DFT results

| compound | functional | Hf-H bond length in the transition state (breaking bond) [Å] | magnitude of the TS imaginary frequency with the slab atoms held fixed [1/cm] | Bader charge on the adsorbate in the transition state (net) [e] | ZPE difference between transition state and initial state [eV] |
|---|---|---|---|---|---|
| reaction HfH(cyclo[CCHCHCHCH])* → Hf(cyclo[CCHCHCHCH])* + H* on Hf/N-terminated HfN(100) | rev-vdW-DF2 | 3.95 | 204 | -0.72 | -0.06 |